DFT results

- Cs2RbBiCl6 (space group P21/c): r2SCAN+rVV10 me* along b 1.3 m_0, me* at 9° from c 1.6 m_0, electron effective mass at 9° from the normal to the bc plane 2.2 m_0
- RbNa2NiO2 (space group I4/mmm): DFT (r2SCAN) in-plane electron effective mass m*ab 50 m_0, electron effective mass along [001] 16 m_0
- Rb2Bi(ClO4)5 (space group P-1): DFT (r2SCAN) me* (10° from [110]) 22 m_0
- C7H9N3O2 (space group P-1): r2SCAN+rVV10 electron effective mass at 13° from the normal to the ab plane 1.6 m_0, me* (6° from [1−10]) 3.1 m_0, me* (14° from [110]) 16 m_0
- PbCu(HF2)F4 (space group P-1): DFT (r2SCAN) me* (13° from [01−1]) 0.85 m_0, me* (24° from [011]) 2.8 m_0, electron effective mass at 13° from the normal to the bc plane 16 m_0
- LiCuSnS3 (space group P21/m): DFT (r2SCAN) me* along b 0.27 m_0, me* (6° from [10−1]) 1.3 m_0, me* (15° from [101]) 1.8 m_0
- LiGaPo2 (space group I-42d): r2SCAN+rVV10 in-plane electron effective mass m*ab 0.14 m_0, electron effective mass along [001] 0.13 m_0
- BiOsSe (space group P21/c): DFT (r2SCAN) me* along b 0.31 m_0, me* (12° from [10−1]) 0.59 m_0, me* (12° from [101]) 2.0 m_0
- K5Pr4Si4O16F (space group I-4): DFT (r2SCAN) in-plane electron effective mass m*ab 1.2 m_0, electron effective mass along [001] 0.79 m_0
- tetragonal tungsten bronze Ba3TiNb4O15: DFT (r2SCAN) in-plane electron effective mass m*ab 3.4 m_0, electron effective mass along [001] 0.60 m_0
- C2H9N4O4PS (space group P-1): r2SCAN+rVV10 me* (6° from [1−10]) 2.0 m_0, electron effective mass at 16° from the normal to the ab plane 17 m_0, electron effective mass at 25° from the a axis 35 m_0
- NaLi2GaSb2 (space group Pmc21): DFT (r2SCAN) a-axis electron effective mass 0.31 m_0, me* along b 0.35 m_0, electron effective mass along [001] 2.3 m_0
- Tl2Cr2TiSe6 (space group C2/m): r2SCAN+rVV10 me* along b 1.0 m_0, electron effective mass at 3° from the normal to the ab plane 2.0 m_0, electron effective mass at 3° from the a axis 3.7 m_0
- ZnMnBr4 (space group R-3m): r2SCAN+U+rVV10 in-plane electron effective mass m*ab 0.55 m_0, electron effective mass along [001] 40 m_0
- Cs2Li3GaS4 (space group Ibam): DFT (r2SCAN) electron effective mass along [001] 0.48 m_0, me* along b 0.49 m_0, a-axis electron effective mass 0.50 m_0
- Au7P10I (space group P-31m): DFT (r2SCAN) in-plane electron effective mass m*ab 0.63 m_0, electron effective mass along [001] 0.26 m_0